Simulation summary

diamond cubic Si [Fd-3m], Au on Si's site, charge -1 / DFT (r2SCAN) (remark: such values missed their lab check; the ground state's spin is unsure; one k-point can split like atoms by about 0.3 eV; the frozen core may make Si's shifts 10 to 20% too large) / initial-state chemical shift of the silicon 2p binding energy, referenced to the perfect host, for the atom with the 3rd highest value among 3 distinct kinds located 2.4 Å from the centre of the defect -0.66 eV / initial-state Si 2p BE shift vs. pristine bulk (2-atom average, 2.4 Å from defect center, 2nd highest value of 3 site types there) -0.50 eV / silicon 2p initial-state core-level shift (CLS) in binding energy with respect to the pristine crystal, for the one atom with the highest value among 3 inequivalent types 2.4 Å from the center of the defect -0.24 eV / Si 2p binding-energy shift from the defect-free crystal in the initial-state approximation (average of 2 atoms 3.7 Å from the defect center) -0.24 eV / initial-state ΔEB(Si 2p) w.r.t. perfect crystal (avg. of 4 atoms at r = 3.8 Å from defect center, lower-valued of 2 site types at this r) -0.34 eV / mean Si 2p BE shift vs. defect-free bulk in the initial-state approximation (2 atoms 3.8 Å from the defect centre, higher-valued of 2 groups at this distance) -0.23 eV
the reaction C2H5* → CH3CH* + H* on Mo(111) / optB88-vdW//rev-vdW-DF2 (remark: the same calculation in rev-vdW-DF2 missed its lab check) / forward activation barrier from the adsorbed reactant 0.73 eV
gaseous WCl3(OH)⁻, anion of: trichloro(hydroxo)tungsten / ωB97M-V//ωB97X-D3(BJ) / multiplicity of the electronic ground state 4
orthorhombic SrAu₃Al₂ [Pnma, No. 62], relaxed using the r2SCAN functional, b the shortest axis and a the longest / DFT-PBEsol / ρλ along the a axis at constant λ 24.7 ×10⁻¹⁶ Ω m² / ρλ along the b axis at constant λ 19.2 ×10⁻¹⁶ Ω m² / ρλ along the c axis at constant λ 21.7 ×10⁻¹⁶ Ω m² / resistivity × mean free path (constant MFP, based on direction-averaged conductivity) 21.6 ×10⁻¹⁶ Ω m²
a single Mo adatom on Al(110) / transition-state theory on r2SCAN+rVV10 (remark: this method missed its lab check on barriers; the adatom is metastable, as it's lower once it enters or rearranges the surface; the prefactor is assumed, and may be tenfold off; only a scale, as the barrier is under 3 kT) / hopping rate per path in the easiest direction at 250 °C 2.5e+11 s⁻¹ / hopping rate per path in the easiest direction at 400 °C 4.8e+11 s⁻¹
amorphous In-Ga oxide (In:Ga = 1:2), O atom (neighbours Ga at 1.91 Å (which has 4 O), Ga at 1.92 Å (5 O), In at 2.18 Å (6 O); 3.41 Å from the defect) at an O vacancy (charge +2; the missing O was bonded to 4 In; nearest metals In at 2.0 Å, In at 2.2 Å, In at 2.5 Å, Ga at 3.2 Å and In at 3.5 Å) / DFT (r2SCAN) (remark: such values missed their lab check; a learned potential made the glass; includes a lasting rearrangement of the glass) / oxygen-17 quadrupolar coupling C_Q 4.53 MHz / quadrupolar asymmetry 0.45
CH₂CH adsorbed on the Ru(101̄5) surface / RPBE//rev-vdW-DF2 (remark: the same calculation in rev-vdW-DF2 missed its lab check) / formation energy w.r.t. CH₄(g) + H₂(g) 2.16 eV
monoclinic GaAl₇N₈ [Cm, No. 8], Co on the Ga site (CoGa), alloy with ordered site occupancies / DD-RSH-CAM / shortest Co–N bond length, q = +1 1.88 Å / Co displacement from the ideal lattice site, charge state +1 0.02 Å / shortest Co–N bond length, q = 0 1.93 Å / Co displacement from the ideal lattice site, charge state 0 0.03 Å / shortest Co–N bond length, q = -1 2.03 Å / Co displacement from the ideal lattice site, charge state -1 0.00 Å
cubic AlAs [F4̄3m, No. 216], (111) ISF, p-type, carrier concentration 10×10²⁰ cm⁻³ / HSE06 on r2SCAN geometries (remark: not checked against measurements; the cell has little or no gap) / planar fault energy 18.3 mJ/m²
an O vacancy in amorphous InGaZnO4 of low density (5.24 g/cm³), mean over samples / r2SCAN + transition-state theory (remark: a learned potential made the glass; not checked against measurements) / Arrhenius activation energy of the defect diffusivity (q = +2, 100–400 °C) 1.56 eV
β-Si₃N₄(0001) with 6.0 NH₂/nm² and 6.0 NH/nm², band of the N-H stretch of weakly hydrogen-bonded NH bonded to two Si (one mode per cell) at the reacting site before the step N-HfCl3* + NH3 → N-HfCl2(NH2)* + HCl (earlier: HfCl4 binds at N-H and loses Cl as HCl), supercell cross-section 1.5 nm² / r2SCAN+rVV10 (remark: such values missed their lab check in r2SCAN+rVV10; rough for a hydrogen-bonded group) / Morse-corrected vibrational frequency 3192 cm⁻¹
wurtzite Al0.75Sc0.25N with Zn on 8.33% of the cation sites and Si on 8.33% of the cation sites, stress-free, one quasi-random Al28Sc12Si4Zn4N48 cell, uniform polarization reversal through the layered hexagonal structure / r2SCAN+rVV10 / saddle-point volume per cation site 21.33 Å3 / c/a ratio at the transition state 1.278 / calculated band gap Eg (at the transition state) 2.1 eV
gaseous AlMe(Me-amd)⁻, singlet, anion of: (N,N'-dimethylacetamidinato)(methyl)aluminium / ωB97X-D3(BJ) / Hirshfeld partial charge on aluminum -0.20 e / total Hirshfeld charge of the methyl group -0.39 e / Hirshfeld charge on the N,N'-dimethylacetamidinato ligand -0.41 e
the reaction C6H6* → cyclo[CCHCHCHCHCH]* + H* on Si-terminated hexagonal MoSi2(10-11) / rev-vdW-DF2 / TS C···H distance (bond cleavage) 1.33 Å / rigid-slab imaginary frequency at the first-order saddle point, given as a positive number 556 cm⁻¹ / Bader charge on the adsorbate in the transition state (net) -0.52 e / ZPE correction to Ea,fwd -0.19 eV
diamond (C), As interstitial (Asᵢ), q = +2, 1 unpaired spin / HSE06 (partly with r2SCAN force constants) + T-matrix (remark: not checked against measurements; leaves out scattering by the defect's spin or reorientation; from a small supercell, whose images affect the defect strongly) / frequency of resonant phonon scattering 6.5 THz
cubic Cu₃Pd [Pm3̄m, No. 221], (111) coherent twin boundary / RPBE on r2SCAN geometries (remark: not checked against measurements) / planar fault energy -8.0 mJ/m²
gaseous AlMe(NEt2), name: (diethylamido)(methyl)aluminium / ωB97M-V//ωB97X-D3(BJ) / positive-ion energy change on relaxing from the neutral's geometry -1.34 eV / energy change on structural relaxation of the anion after vertical electron attachment -0.31 eV
splitting of a free CHFBr molecule into neutral CHBr and F fragments / PBE0-D3(BJ)//ωB97X-D3(BJ) (remark: not checked against measurements; a ground state's spin is unsure) / BDE(0 K) 5.04 eV
clean (100)-oriented TiN surface, MoCl5 adsorbed on a full inhibitor layer of pivalic acid (bound by tBuCOOH → C5H9O2* + ½ H2; 3.9 per nm²), simulation cell cross-section 1.78 nm² / r2SCAN+rVV10 (remark: the adsorbed precursor is ionized, so this holds only at about one per cell; the reference layer relaxed to a lower form) / closest Cl···H contact, Cl of the molecule to H of an inhibitor 2.73 Å / precursor Mo height relative to the top of the undisturbed layer (highest heavy atom) 3.2 Å / net Bader charge of the adsorbed molecule -0.72 e
Al(CH₃)₂ClF(ads) → Al(CH₃)₂Cl(ads) + F(ads) on IrAl(110) with mixed Al/Ir termination / harmonic transition-state theory on r2SCAN+rVV10//rev-vdW-DF2 (remark: the same calculation in rev-vdW-DF2 missed its lab check on barriers) / log10(kf/s⁻¹) at 200 °C 2.0 / log10(kf/s⁻¹) at 300 °C 4.0 / log10(kf/s⁻¹) at 400 °C 5.4 / log10 of the reverse rate coefficient in s⁻¹ per surface site at 300 °C, for unit coverages of the reacting species 8.0
ligand-transfer intermediate in the gas-phase reaction TaBr₅ + AlH₃ → TaHBr₄ + AlH₂Br, S = 0, new bonds formed and old bonds not yet broken / ωB97X-D3(BJ) / interatomic distance R(Ta-Br) for the bond cleaved during the reaction 2.69 Å / Mayer bond index of the Ta-Br bond that the reaction cleaves 0.57 / interatomic distance R(Al-H) for the bond cleaved during the reaction 1.70 Å / Mayer bond index of the Al-H bond that the reaction cleaves 0.39 / Ta-H internuclear distance for the bond formed in going from reactants to products 1.88 Å / Ta-H Mayer bond order (bond formed by the reaction) 0.50
hydroxylated monoclinic ZrO2(-111), with 4.5 bridging OH per nm², tetrakis(dimethylamido)hafnium adsorbed on a full inhibitor layer of butylphosphonic acid (bound by BuPO3H2 + OH* → PC4H10O3* + H2O; 4.5 per nm²), less one molecule per cell,, 1.33 nm² cell, gas at 10 Pa / transition-state theory on optB88-vdW//r2SCAN+rVV10 (remark: not checked against measurements; the reference layer relaxed to a lower form; with estimated vibrations) / log10(θ) at adsorption-desorption equilibrium for the intact molecule, 250 °C, reactions ignored -5.0
Al–Si co-doped polar o-phase Hf₀.₅Zr₀.₅O₂ (Pca2_1) with Al on 6.25% and Si on 3.12% of cation sites, compensated by vacancies on 1.56% of O sites, unstressed, a single quasi-random Zr₁₅Hf₁₄Al₂SiO₆₃ supercell, uniform P reversal in which polar and spacer layers trade places / DFT (LDA) (remark: not checked against measurements; the polar phase is strongly distorted) / ΔEsw (switching barrier) 28.0 meV per formula unit / relative energy of the reversed state (initial state = 0, dopants not redistributed) 22.9 meV per formula unit / half of the polarisation reversal 2P_s along the c-axis 37.2 μC/cm²
wurtzite-structure AlN containing 8.33 at.% magnesium and 8.33 at.% titanium relative to total cations, Al₄₀Mg₄Ti₄N₄₈ SQS (one configuration), (0001) film strained biaxially by -3%, homogeneous +P to -P or reverse switching through the layered hexagonal structure / r2SCAN+rVV10 / saddle-point volume per cation site 18.51 Å3 / c/a ratio at the transition state 1.503 / calculated band gap Eg (at the transition state) 1.5 eV